B3LYP-D4/C-PCM with no outer waters run on [Fe(C4H4O6)(OH)(H2O)3]⁻(aq), distorted trigonal bipyramidal, quintet, ligand bound by 1 carboxyl O, protonated at alcohol O ×2; ligand, in any protonation state: L-tartrate finished: Fe–O(carboxyl) bond length = 2.055 Å, Fe–OOH distance = 1.914 Å, shortest Fe–O(water) distance = 2.143 Å, maximum Fe–O distance to coordinated water = 2.261 Å